| formula | space group | method | Fermi-level density of states [per eV per atom] |
|---|---|---|---|
| monoclinic CaMgZn | P2_1/c, monoclinic | r2SCAN | 0.59 |
| SrMg6Sn6 | Immm | r2SCAN | 0.45 |
| tetragonal LaPdGeP | P4/nmm, tetragonal | r2SCAN | 0.43 |
| CaPt2Al9 | I41/amd | r2SCAN | 0.30 |
| monoclinic Ni2Cu8Au | C2/m, monoclinic | r2SCAN | 0.42 |
| orthorhombic SrIr2Al3 | Cmcm, orthorhombic | r2SCAN | 0.37 |
| tetragonal CaRh2GaSn | P4/nmm, tetragonal | r2SCAN | 0.47 |
| monoclinic Sc2Fe3Al9 | C2/c, monoclinic | r2SCAN | 0.46 |
| rhombohedral Ba2IrCuGa6 | R-3m, rhombohedral | r2SCAN | 0.42 |
| tetragonal ErCoGa5 | P4/mmm, tetragonal | r2SCAN | 0.25 |
| tetragonal praseodymium monoarsenide | P4/mmm, tetragonal | r2SCAN+rVV10 | 0.27 |
| monoclinic Ni4B3 | - | r2SCAN | 0.39 |
| monoclinic Mg3PdGa | Pm, monoclinic | r2SCAN | 0.28 |
| monoclinic RhPtSb6 | C2/m, monoclinic | r2SCAN+rVV10 | 0.51 |
| Ce4N2S3 | C2/m | r2SCAN | 0.65 |
| RbIBr3 | Pmmn | r2SCAN+rVV10 | 0.098 |
| orthorhombic Sc6Co5Zn | Immm, orthorhombic | r2SCAN | 0.46 |
| Ca3Ni6As5 | Pmmn | r2SCAN | 0.65 |
| tetragonal VPd2Pt9 | P4/mmm, tetragonal | r2SCAN | 1.28 |
| orthorhombic Zr8Co3Zn | C222, orthorhombic | r2SCAN | 1.11 |
| tetragonal NiRh4Ga5 | P4/mmm, tetragonal | r2SCAN | 0.41 |
| monoclinic AuP2 | C2/c, monoclinic | r2SCAN | 0.39 |
| MgZr6Zn | Pm-3 | r2SCAN | 1.07 |
| ZrRh4Zn2Al | P4/mmm | r2SCAN | 0.24 |